Calculated properties

Q: What does r²SCAN+rVV10 give for one Ta atom on free-standing pristine monolayer 1H-WSe2, at 4% biaxial tension (where it lands) (remark: this method missed its lab check)?
A: The atom–sheet distance, measured from the sheet's mid-plane is 3.08 Å.

Task: estimate the LAK on r²SCAN geometries result for an In atom (bonded to 5 O; to 4 O without the defect; 3.88 Å from the defect) at an O vacancy (charge +2; the missing O was bonded to 2 In and 1 Zn; nearest metals Zn at 1.5 Å, In at 2.1 Å, Zn at 2.7 Å, In at 2.9 Å and Zn at 3.1 Å) in amorphous InZnO_x (In/Zn = 2/1) (remark: such values missed their lab check, which had only other elements; a learned potential made the glass).
Answer: ¹¹⁵In quadrupole coupling C_Q (eQV_zz/h) -357 MHz

Task: estimate the HSE06 hybrid DFT result for Al on Nb's site in B-Nb2O5 [C2/c].
Answer: displacement of Al from the lattice site in charge state 0 0.23 Å

Task: estimate the r²SCAN+rVV10 result for a top Si atom (originally bonded to 4 O) carrying 2 acnac (the surface has 2 H on its O atoms; acnac = 4-iminopent-2-en-2-olate) on amorphous SiO2 with 1.4 free OH per nm² (1.45 nm² cell) (remark: a state may be metastable; another Si also takes a fifth neighbour, which the equation doesn't show; one patch of a glass that a learned potential made; the site is in a strained three-membered ring; the surface is metastable, as it has a lower form).
Answer: outward relaxation of the Si atom 1.52 Å and number of surface bonds retained by the Si atom 1

Task: estimate the PBEsol on r²SCAN geometries result for an interstitial Ge in PSG, P/Si = 0.125 (averaged over cells with only the lowest-energy site of each counted) (remark: not checked against measurements; the glass is a bond-switching model).
Answer: (2+/0) CTL above the VBM 2.05 eV

Task: estimate the HSE06 hybrid DFT result for an N dangling bond (backed by two Si) with Se in place of the N near the interface of nitrided SiO2 on Si0.75Ge0.25(110) strained to Si (distance from interface 2 into the Si₀.₇₅Ge₀.₂₅: 0.2 Å) (remark: one site in one model; the defect moves or rebonds away from this site; not checked against measurements).
Answer: passivation reaction energy (negative if exothermic) exchanging atoms with trigonal Se and N2 molecules (Fermi level at mid-gap of Si0.75Ge0.25) 0.73 eV

Task: estimate the PBEsol ΔSCF on r²SCAN+rVV10 geometries result for a C atom (bonded to H, N and C; one of 2 alike) of intact adsorbed pyridine on clean amorphous Al₂O₃ (coverage 0.90 × 10¹⁴ cm⁻²) (remark: not checked against measurements; one small patch, and a learned potential made the glass; a bond of the surface opens).
Answer: shift in C 1s binding energy from C bonded to H, N and C in gaseous pyridine 1.29 eV

Task: estimate the r²SCAN+rVV10 result for the reaction Ge-S + HBr → Ge-Br + H-S of one molecule with one Ge-S bond in GeS₂ in non-crystalline form (in the reactant complex for cleavage of one typical Ge–S bond (length 2.27 Å, Ge–S–Ge angle 82°, Ge center bound to 4 S, departing S to 2 Ge)) (remark: a learned potential made the glass).
Answer: Ge···S separation of the attacked centre and the leaving atom 2.26 Å, distance between the attacked Ge and the Br of the molecule 4.10 Å, distance between the Br of the molecule and the transferred H 1.49 Å and distance between the leaving-group sulfur and the transferring hydrogen 3.48 Å

Task: estimate the DFT (PBEsol) result for rhombohedral GeTe [R3m] (polar rhombohedral structure, in compression along [10-10], other stresses relaxed).
Answer: compressive Cauchy stress at a compressive strain of 0.8% 0.65 GPa, compressive Cauchy stress at a compressive strain of 2% 1.61 GPa, compressive Cauchy stress at a compressive strain of 4% 3.17 GPa, compressive Cauchy stress at a compressive strain of 6% 4.52 GPa and compressive Cauchy stress at a compressive strain of 8% 5.43 GPa

Task: estimate the unimolecular rate theory on PBE0-D3(BJ) result for gaseous Ni(CH2CHCH2)Cp (10 Pa in 100 Pa of N2) (remark: the same calculation in ωB97M-V missed its lab check on main-group rates; the fastest channel needs a change of spin, so may be far slower).
Answer: log10(k_max / s⁻¹) for total one-step unimolecular decomposition at 100 °C, with k_max an upper bound -15.4, log10(k_max / s⁻¹) for total one-step unimolecular decomposition at 200 °C, with k_max an upper bound -7.9, log10(k_max / s⁻¹) for total one-step unimolecular decomposition at 300 °C, with k_max an upper bound -2.9 and log10(k_max / s⁻¹) for total one-step unimolecular decomposition at 400 °C, with k_max an upper bound 0.5

Task: estimate the HSE06 ΔSCF on r²SCAN geometries result for a Cl_O-Cl_O pair in cuprite (Cu₂O) (charge -2, atom: Cl with 4 Cu at 2.17 to 2.54 Å and 1 O at 2.77 Å, part of the defect) (remark: such values missed their lab check, which had only other elements).
Answer: Cl 2p BE shift referenced to the chlorine-on-oxygen defect with charge +1 -4.48 eV

Q: What does HSE06 on r²SCAN geometries give for an O atom (bonded to 2 In and 1 Zn; 3.71 Å from the defect) at an O vacancy holding one H (charge -1; as H on metal; the missing O was bonded to 2 In and 2 Zn; nearest metals In at 1.4 Å, In at 2.3 Å, Zn at 2.4 Å, Zn at 3.1 Å and Zn at 3.1 Å) in amorphous 2:1:3 indium-gallium-zinc oxide (remark: such values missed their lab check; a learned potential made the glass; it may ionize in a larger cell; metals trap two of the electrons, and in HSE06 such forms are almost never as stable as charge +1)?
A: The C_Q (e²qQ/h) of ¹⁷O is 5.30 MHz.

Task: estimate the r2SCAN meta-GGA result for P trapped at a vacancy of N in MoN [Pnma] (P next to 6 Mo and 6 N) (remark: rough, from a coarse k-mesh).
Answer: defect relaxation volume 9.8 Å^3

Task: estimate the rev-vdW-DF2 result for the band of the bend of CH bonded to two C and Ru (mixed with the C-C stretch of CH bonded to two C and Ru; the highest in wavenumber of 7 such; 3 modes per cell) at the reacting site after the step RuCp2 → C10H9Ru* + H* (RuCp2 dissociates at a C-H bond of a ring) on Ir(111), with a quarter layer of O in fcc hollows (2×2) (1.0 nm² cell) (remark: not checked against measurements; the product may have lower forms).
Answer: IR band intensity per simulation cell (electric field along the surface normal) 2.8 km/mol

Q: What does r2SCAN meta-GGA give for Ti2AlN [P63/mmc] (MAX-phase structure, in tension along [0001], other stresses relaxed)?
A: The bond distance r_Ti–Al (bond with the largest elongation, ε_tensile = 12.5%) is 3.095 Å, the bond distance r_Ti–Al (bond with the largest elongation, ε_tensile = 15%) is 3.159 Å, the bond distance r_Ti–Al (bond with the largest elongation, ε_tensile = 17.5%) is 3.227 Å, the bond distance r_Ti–Al (bond with the largest elongation, ε_tensile = 20%) is 3.298 Å, the bond distance r_Ti–Al (bond with the largest elongation, ε_tensile = 22.5%) is 3.373 Å and the bond distance r_Ti–Al (bond with the largest elongation, ε_tensile = 25%) is 3.449 Å.

Task: estimate the r²SCAN on HSE06 geometries result for Y on Ge's site next to Y on Ge's site in alpha-quartz GeO2 [P3121] (charge -1, spin 1/2, about C1 symmetry, nucleus: Ge with 5 O at 1.78 to 1.93 Å, 1.81 Å from the atom with the most spin) (remark: this charge is never the stable one; the isotropic part lacks core polarization).
Answer: a_iso(⁷³Ge) 22.7 MHz and ⁷³Ge axial hyperfine parameter b (defined by A∥ = a + 2b) 0.35 MHz